First-principles data

V2Ru3Cu (P4/mmm) was studied in r2SCAN meta-GGA, where its resistivity from phonons at 300 K (in the basal plane) equals 14.03 μΩ cm, its resistivity from phonons at 300 K (along c) equals 18.77 μΩ cm, its electron-phonon coupling constant λ equals 0.225 and its electrons' mean free path at 300 K equals 12.47 nm.
Within r2SCAN meta-GGA, Ti3InZn2 (No. 123) is found to have a resistivity from phonons at 300 K (in the basal plane) of 30.68 μΩ cm, a resistivity from phonons at 300 K (along c) of 50.13 μΩ cm, an electron-phonon coupling constant λ of 0.388 and an electrons' mean free path at 300 K of 3.734 nm.
IrAlCu6 (P4/mmm) was studied in r2SCAN meta-GGA, where its resistivity from phonons at 300 K (in the basal plane) equals 6.960 μΩ cm, its resistivity from phonons at 300 K (along c) equals 8.751 μΩ cm, its electron-phonon coupling constant λ equals 0.151 and its electrons' mean free path at 300 K equals 20.58 nm.
Zr2C (No. 164) (in the Ta2C lattice) was studied in r2SCAN meta-GGA, where its resistivity from phonons at 300 K (in the basal plane) equals 23.78 μΩ cm, its resistivity from phonons at 300 K (along c) equals 27.50 μΩ cm, its electron-phonon coupling constant λ equals 0.449 and its electrons' mean free path at 300 K equals 4.685 nm.